First-principles data

VWO4 (Pc, no. 7) | r²SCAN+U+rVV10 | rigidity modulus 87 GPa | Young's modulus of elasticity 230 GPa
NaN3 (Pa-3, no. 205) | DFT (r2SCAN) | rigidity modulus 14 GPa | Young's modulus of elasticity 35 GPa
Ba3Tm2Lu2O9 (R3) | hybrid DFT (HSE06) (remark: 4f levels left out) | calculated smallest valence-to-conduction band separation at the same k-point 5.08 eV
zircon-type TaBO4 (112) surface | DFT (r2SCAN) | surface energy σ 1.10 J m⁻²
alpha-Mg3Bi2 (P-3m1) | DFT (r2SCAN) | mass per unit volume 5.84 g/cc | E_hull (compound itself excluded from the hull) 10 meV/atom | E_coh per atom 2.26 eV atom⁻¹; vs measured: density 5.945 g/cm³ (298 K)
KDyS2 (R-3m) | r²SCAN with the gap of HSE06, with independent particles | film extinction coefficient at 193 nm 0.76 | Re(ñ) of the film at 193 nm 2.42
CuAu2TaSe4 (P-42m, no. 111) | DFT (r2SCAN) | rigidity modulus 19 GPa | Young's modulus of elasticity 47 GPa
Y6Ga2O (P21/c, no. 14) | r²SCAN, with independent particles | film extinction coefficient at 248 nm 1.62 | Re(ñ) of the film at 248 nm 1.71